1. MgCu5 (C2/m), (110) surface, 10.0 Å film: WC (remark: doubtful: it includes the strain energy of another functional's geometry) surface energy 1.92 J/m2
2. HfBe₂ (P6/mmm), Sc at the Hf position (ScHf), 1-in-12 replacement: HSE06 hybrid DFT substitution energy 0.40 eV
3. In₅NP₂As₂(010) (Cm), 8.2-Å-thick slab: HSE06 hybrid DFT ionization energy 5.52 eV
4. Nb2WMo3 (Cmmm), (010) surface, 13.5 Å film: PET-OMAD-S (machine-learned potential) surface energy 2.98 J/m2
5. Te₂Se, 2D form: GGA-PBEsol (remark: doubtful) electron affinity 4.90 eV
6. InGa3PAs3 (R3m), (11-20) surface, 8.1 Å film: HSEsol+SOC (remark: doubtful: it includes the strain energy of another functional's geometry) surface energy 0.68 J/m2
7. Zr₂Al₄C₅ (R3̄m), Pb at the Zr position (PbZr), 1-in-6 replacement: GGA-PBEsol density of states within about 0.4 eV of the Fermi level 0.184 states/eV per atom
8. Ga₃In₄Sb₇ (I4̄m2), Al at the Ga position (AlGa) (site 2 of 2), 1-in-6 replacement: vdW-DF2 computed gap between filled and empty levels 0.000 eV
9. Zr₂Hf₃S₆Te₄ (Cm), 2D form, 2 ML: rVV10 work function 5.11 eV
10. CuPt₇ (Fm3̄m), Zr at the Cu position (ZrCu), 1-in-4 replacement: HISS (remark: doubtful) density of states within about 0.4 eV of the Fermi level 0.749 states/eV per atom
11. Pt₆Y₂P (R3̄m): N12 (remark: doubtful: it includes the strain energy of another functional's geometry) energy of formation -1.00 eV/atom
12. Pb7S2Se2Te3 (P-1), In substituting for Pb (next to 2 S and 4 Se), 1 in 14: HSE06 hybrid DFT computed widest gap near the Fermi level 0.401 eV, computed gap between filled and empty levels 0.000 eV
13. GaCdY (Cmcm): GGA-PBEsol density of states within about 0.4 eV of the Fermi level 0.562 states/eV per atom
14. Co₉Ir₁₅Ru₁₀Cu₂ (P3), long dopant–dopant distance: r2SCAN meta-GGA density of states within about 0.4 eV of the Fermi level 0.977 states/eV per atom, spin polarisation near the Fermi level -3.04 %, net spin moment of the cell 17.89 μB, largest spin moment on one atom 1.964 μB, interaction energy of the pair (negative for attraction) 0.189 eV
15. AlIn₅P₄Sb₂ (Pmm2), neutral Sb-on-In antisite (SbIn) (next to 2 P and 2 Sb), supercell of 24 atoms: GGA-PBEsol net spin moment of the cell 0.097 μB, largest spin moment on one atom 0.020 μB
16. FeAlO4 (I41md), (110) surface, 8.7 Å film: HSEsol (remark: not the ground state) net moment 0.50 μB/atom
17. Ga₂Pt₉Nb (P4/mmm), Si at the Ga position (SiGa), 1-in-4 replacement: GGA-PBEsol substitution energy 0.20 eV
18. Al₃NiPtCoZr₃ (P3), neutral Zr-on-Al antisite (ZrAl), supercell of 27 atoms: r2SCAN+rVV10 density of states within about 0.4 eV of the Fermi level 0.518 states/eV per atom
19. MoW₄Nb(112̄0) (P3m1), 9.0-Å-thick slab: GGA-PBEsol computed band gap 0.00 eV
20. MoCs₂OCl₅ (I4mm): GGA-PBEsol elastic constant C33 18.74 GPa, elastic constant C44 7.29 GPa, largest spin moment on one atom 0.443 μB, Poisson's ratio (Hill average) 0.272, longitudinal speed of sound in a polycrystal 2.322 km/s, transverse speed of sound in a polycrystal 1.298 km/s
21. CrCoAs₂(100) (Pmn2₁), 5.2-Å-thick slab: DFT-LDA net moment 0.69 μB/atom
22. MoZrHfSi₂ (Cmmm): DFT-LDA density of states within about 0.4 eV of the Fermi level 0.379 states/eV per atom
23. Cr₃Nb₃C (Fd3̄m), Sc at the Nb position (ScNb), 1-in-12 replacement: GGA-PBEsol substitution energy 0.55 eV
24. AlPtCoTi (I4̄m2), neutral missing Pt atom (VPt), 32-atom cell, chemical potentials of the pure elements: r2SCAN meta-GGA defect formation energy 2.92 eV
25. Ti6TaAlC4 (P-6m2), neutral Ti vacancy (site 3 of 3), 48-atom cell, from the pure elements: GGA-PBEsol defect formation energy 8.02 eV
26. V3W4C2N5 (P3m1): GGA-PBEsol density of states within about 0.4 eV of the Fermi level 0.303 states/eV per atom
27. ordered Ga₀.₇Al₀.₃ (P1̄), neutral missing Ga atom (VGa) (site 1 of 4), 30-atom supercell, Ga-rich conditions: DFT-LDA (remark: doubtful: it includes the strain energy of another functional's geometry) defect formation energy 0.15 eV
28. Zn₃Au₂PdZr₃ (P6̄2m): GGA-PBEsol elastic constant C33 124.5 GPa, elastic constant C44 66.36 GPa, Poisson's ratio (Hill average) 0.353, longitudinal speed of sound in a polycrystal 4.304 km/s, transverse speed of sound in a polycrystal 2.050 km/s, elastic Debye temperature 265.6 K
29. TiScSi(001) (P4/nmm), 7.2-Å-thick slab: r2SCAN meta-GGA work function 3.08 eV
30. Bi₂Sb₂Te₃(112̄0) (R3̄m), 6.6-Å-thick slab: MS-B86bl work function 4.36 eV
31. VMo (Fd-3m), (311) surface, 11.0 Å film: r2SCAN meta-GGA surface energy 3.31 J/m2
32. AuSr₂Sb (P4/mmm), neutral native Au interstitial (Auᵢ), supercell of 32 atoms: HSE06 hybrid DFT density of states within about 0.4 eV of the Fermi level 0.247 states/eV per atom